In experiments on Rh (fcc, Fm-3m), the work function is 4.98 eV (298 K). LDA on rescaled PBEsol geometries gives the (112) surface of Rh (Fm-3m) (unreconstructed, vicinal to (111)) (remark: not checked against measurements) an E$_{vac}$ − E$_F$ of 5.25 eV. r2SCAN+rVV10 predicts that vacancy-compensated La-doped Pca2₁ ZrO$_2$, La on 6.25% of cation sites and vacancies on 1.56% of O sites ((001)-oriented film, ε = 0% (biaxial), one Zr$_{30}$La$_2$O$_{63}$ special quasirandom structure, monodomain, x1 along the long cell axis, x3 along P referenced to fluorite) has a clamped-ion contribution to the piezoelectric constant e33 of 0.61 C/m², an ionic contribution to the piezoelectric coefficient e33 of -2.29 C/m² and a clamped-ion elastic modulus C33 of 408 GPa.